r²SCAN+rVV10 predicts that a cubic Ir(111)/cubic BaSnO3(110) stack, fit 3 (remark: this method failed a lab check: work of separation) has a work of separation of 1.87 J m⁻².
r²SCAN+rVV10 gives a cubic BaSe(100)/rhombohedral KNdTe2(10-14) stack a work of separation of 0.797 J m⁻², a shortest film–substrate distance of 3.07 angstrom and an interface dipole (ID) of -1.01 eV.
r²SCAN+rVV10 gives a tetragonal ZrSiO4(110)/trigonal BaSb2O6(11-20) stack a work of separation of 1.43 J m⁻², a shortest film–substrate distance of 1.62 angstrom and an interface dipole (ID) of 0.462 eV.
r²SCAN+rVV10 predicts that Fm-3m TaC(100) on Cmc21 MoP2(010) has a work of separation of 1.45 J m⁻², a shortest film–substrate distance of 2.60 angstrom and a contact potential difference Φ(TaC) − Φ(MoP2) of -1.24 eV.
r²SCAN+rVV10 gives Fm-3m BaF2(111) on I41/a CaMoO4(001) a work of separation of 0.738 J m⁻², a shortest film–substrate distance of 2.26 angstrom and an interface dipole (ID) of -1.14 eV.
r²SCAN+rVV10 gives Fm-3m NaF(100) on P-4m2 HgCdTe2(100) [zincblende (110)], fit 3 a work of separation of 0.153 J m⁻², a shortest film–substrate distance of 2.38 angstrom and an interface dipole (ID) of -1.39 eV.
r²SCAN+rVV10 gives a cubic CdTe(110)/cubic ScAuSn(110) stack a work of separation of 1.52 J m⁻², a shortest film–substrate distance of 2.75 angstrom and an interface dipole (ID) of -0.209 eV.
r²SCAN+rVV10 gives a cubic InP(110)/cubic BeSe(110) stack a work of separation of 0.337 J m⁻², a shortest film–substrate distance of 2.19 angstrom and an interface dipole (ID) of 0.0439 eV.
r²SCAN+rVV10 predicts that a cubic ScN(100)/monoclinic ScTaO4(010) stack has a work of separation of 1.06 J m⁻², a shortest film–substrate distance of 2.15 angstrom and an interface dipole (ID) of -0.419 eV.
r²SCAN+rVV10 gives a cubic ZrN(100)/hexagonal Er(0001) stack a work of separation of 2.33 J m⁻², a shortest film–substrate distance of 2.50 angstrom and a contact potential difference Φ(ZrN) − Φ(Er) of -1.22 eV.
r²SCAN+rVV10 gives a cubic MgO(100)/tetragonal LaSF(001) stack a work of separation of 0.373 J m⁻², a shortest film–substrate distance of 2.93 angstrom and an interface dipole (ID) of -0.0758 eV.
r²SCAN+rVV10 gives Pm-3m FeCo(110) on P42/mnm ZnF2(100) (remark: this method failed a lab check: work of separation) a work of separation of 1.17 J m⁻².
r²SCAN+rVV10 predicts that an orthorhombic Sb2Se3(100)/cubic IrP3(110) stack has a work of separation of 0.878 J m⁻², a shortest film–substrate distance of 2.30 angstrom and an interface dipole (ID) of 0.432 eV.
r²SCAN+rVV10 gives Fm-3m LiF(100) on I-42m Cu2CdSnS4(001) a work of separation of 0.310 J m⁻², a shortest film–substrate distance of 2.43 angstrom and an interface dipole (ID) of -0.589 eV.
r²SCAN+rVV10 gives a trigonal PtSe2(0001)/tetragonal AlInAs2(100) [zincblende (110)] stack (remark: this method failed a lab check: work of separation) a work of separation of 0.306 J m⁻².
r²SCAN+rVV10 predicts that R-3m NaHF2(01-12) on Fd-3m ZnGa2O4(110) has a work of separation of 0.637 J m⁻², a shortest film–substrate distance of 2.02 angstrom and an interface dipole (ID) of -1.23 eV.